Simulation summary

clean (110) surface of tungsten, reaction Hf(NMe2)4 → C8H23HfN4* + H* (by C-H scission; Hf(NMe2)4 = tetrakis(dimethylamido)hafnium) at a full inhibitor layer of trichloro(propyl)silane (bound by Si(nPr)Cl3 → SiC3H7* + 3 Cl*; 1.3 per nm²), less one molecule per cell,, 10 Pa gas pressure, 1.48 nm² cell by transition-state theory on rev-vdW-DF2//r2SCAN+rVV10 (remark: not checked against measurements; the inhibitors move aside, over an unknown barrier; with estimated vibrations) => log10 of the net rate per site in s⁻¹, ignoring competing reactions (150 °C) 4.1, log10 of the net rate per site in s⁻¹, ignoring competing reactions (250 °C) 4.1, log10 of the net rate per site in s⁻¹, ignoring competing reactions (350 °C) 4.0
W-site Ru paired with a neighbouring S vacancy in free-standing ML 2H-WS2 by HSE06 (remark: a hybrid suits the metal reservoir poorly; a lower bound, as the guest's own compounds aren't counted; not checked against measurements) => formation energy when neutral (W-rich, with Ru from hcp Ru) 2.75 eV, formation energy when neutral (S-rich, with Ru from hcp Ru) 1.38 eV
Ge(110)–GeO2 interface, Ge atom (bonded to 4 O at 1.73 to 1.75 Å; 1.2 Å into the amorphous GeO2 from the interface) in a stack by PBEsol ΔSCF on HSE06 geometries (remark: atoms' shifts narrowly missed their lab check; one small model of the interface; includes this model's interface dipole) => core-level Ge 2p binding-energy shift (relative to the mean line inside the Ge) 1.58 eV, initial-state part of the Ge 2p shift (relative to the mean line inside the Ge) 0.08 eV, final-state (screening) part of the Ge 2p shift (relative to the mean line inside the Ge) 1.50 eV
Ruddlesden-Popper-type Ca2ZrO4, -2% biaxially strained (001) film, orthorhombic Pbca by PBEsol (remark: not checked against measurements) => strain energy relative to the stress-free cell 63.3 meV per formula unit, mean in-plane stress (positive if tensile) -4.4 GPa
gaseous SeO⁺, doublet, cation of: selenium monoxide by ωB97X-D3(BJ) => zero-point energy 0.072 eV, harmonic wavenumber 1163 cm-1
pristine copper (111) substrate, Si atom (in SiH3; bonded to 3 H, and to 3 Cu of the surface; one of 2 alike) of reacted Si2H6 (split into 2 × SiH3 (on Cu)), surface coverage 1.14 nm⁻² by r2SCAN ΔSCF on r2SCAN+rVV10 geometries (remark: its lab check passed, but had no case like this; other products may be lower) => core-level Si 2p3/2 binding energy (from the Fermi level, calibrated to one measured line) 99.59 eV
regular Al-O bond near the interface of orthorhombic Hf0.5Zr0.5O2(100) on amorphous Al2O3, 1.1 Å into the amorphous Al2O3 from interface 1, total charge 0, reaction: Al-O + H2 → Al-H + H-O by r2SCAN+rVV10 + transition-state theory with a kT/h prefactor (remark: one path at one site in one model; an end point may not be fully relaxed; not checked against measurements) => log10 of the zero-point-corrected forward rate per second (at 125 °C) 3.6, log10 of the zero-point-corrected forward rate per second (at 400 °C) 7.6, log10 of the zero-point-corrected reverse rate per second (at 125 °C) 8.3, log10 of the zero-point-corrected reverse rate per second (at 400 °C) 10.4
Al(CH3)Cl2 adsorbed on the Mo(111) surface by rev-vdW-DF2 => shortest bond from adsorbate Al to surface Mo 2.68 Å, shortest bond from adsorbate C to surface Mo 2.27 Å, shortest bond from adsorbate Cl to surface Mo 2.48 Å, Al-C bond length within the adsorbate 2.17 Å, longest C-H bond length within the adsorbate 1.11 Å, longest Al-Cl bond length within the adsorbate 2.37 Å
am-SiO2 with a surface OH concentration of 4.1 per nm², O atom (bonded to C and Ti, and to Si of the surface) of intact adsorbed Ti(OMe)4, surface coverage 0.69 nm⁻² by r2SCAN ΔSCF on r2SCAN+rVV10 geometries (remark: its lab check passed, but had no case like this; one small patch, and a learned potential made the glass; the surface is metastable, as it has a lower form) => core-level O 1s binding energy (from the vacuum level of the adsorbate-free surface, calibrated to one measured line) 538.45 eV, core-level O 1s binding-energy shift (relative to the substrate's own line) 0.24 eV, initial-state part of the O 1s shift (relative to the substrate's own line) 0.51 eV, final-state (screening) part of the O 1s shift (relative to the substrate's own line) -0.27 eV
bare Ru(0001), reaction AlMe3 → AlMe2* + Me* (AlMe3 = trimethylaluminium) at a full inhibitor layer of bis(dimethylamino)dimethylsilane (bound by SiMe2(NMe2)2 → SiC6H17N2* + ½ H2; 1.9 per nm²), 1.57 nm² cell, gas at 10 Pa by transition-state theory on optB88-vdW//r2SCAN+rVV10 (remark: not checked against measurements; from a constrained structure, not a true saddle; the inhibitors move aside, over an unknown barrier; the product can fall back, so it assumes a further step that takes 1 s; the top may be a constrained point on the way into the layer; with estimated vibrations) => log10 of the net rate per site in s⁻¹, ignoring competing reactions (150 °C) -4.7, log10 of the net rate per site in s⁻¹, ignoring competing reactions (250 °C) -6.5, log10 of the net rate per site in s⁻¹, ignoring competing reactions (350 °C) -7.7
reaction Rh(MeCp)(chd)* + O* → Rh(chd)* + cyclo[C(CH3)(O)CHCHCHCH]* on Rh(111), chd: 1,3-cyclohexadiene by r2SCAN+rVV10//rev-vdW-DF2 (remark: this method puts whole depositions too far uphill; the slab's lower magnetic state isn't used) => reaction energy (each species adsorbed separately) -1.21 eV
Nb (Im-3m) by r²SCAN (remark: not checked against measurements) => bulk ballistic conductance per area at 300 K (along [110]) 1.85 ×10¹⁵ S/m²
dissociation of adsorbed CH2NH2 into adsorbed CHNH2 and H on the Al/Ir-terminated IrAl(110) surface by rev-vdW-DF2 (remark: this method missed its lab check) => activation barrier from the adsorbed reactant 0.56 eV
β-Si3N4(0001) with 6.0 × 10¹⁴ cm⁻² OH and 6.0 × 10¹⁴ cm⁻² NH, reaction O-H* + MoCp2H2 → O-MoH2(C5H5)* + CpH (MoCp2H2 = bis(cyclopentadienyl)dihydridomolybdenum), 1.50 nm² supercell by rev-vdW-DF2//r2SCAN+rVV10 (remark: r2SCAN+rVV10 missed its lab check on barriers; the slab has a lower form) => activation barrier (from the adsorbed state) 1.46 eV, transition-state energy (relative to the separated reactants) 0.72 eV
Sr and Hf co-doped wurtzite GaN (25% and 25% of cation sites, respectively), unstressed, disorder represented by a single Ga24Sr12Hf12N48 quasirandom cell by r2SCAN+rVV10 (remark: this method missed its lab check) => optical permittivity perpendicular to c 6.00, optical permittivity along c 6.06
ZrSi2 (Cmcm), point defect Al_Si, 4c Si position, closest atom Si at 2.39 Å by PBEsol + defect scattering theory (remark: not checked against measurements) => residual resistivity in the dilute limit (averaged over directions) 3.29 μΩ cm per at.%